First-principles data

clean Cu(110) surface after addition of 5.6 N/nm², recoil ejection of N from the surface, 5.747 eV N recoil perpendicular to and away from the surface, outermost site, 4 N–Cu surface bonds, cell area 0.72 nm², 0 K, one run / r2SCAN molecular dynamics / force on N at 6.21 fs (positive back toward the surface): 2.99 eV/Å / force on N at 13.36 fs (positive back toward the surface): 3.54 eV/Å / force on N at 21 fs (positive back toward the surface): 2.82 eV/Å / force on N at 34.05 fs (positive back toward the surface): 1.05 eV/Å / force on N at 50.71 fs (positive back toward the surface): 0.58 eV/Å / force on N at 73.17 fs (positive back toward the surface): 0.24 eV/Å
free monolayer of h-BN, recoil ejection of N from the surface, kick 50° from the outward normal at a random open azimuth to the N atom, which has 3 N-B bonds to the surface and is outermost, 4.06 nm² cell at 0 K, one trajectory after a recoil of 21.58 eV / r2SCAN molecular dynamics / force on N at 49.57 fs (positive back toward the surface): 0.36 eV/Å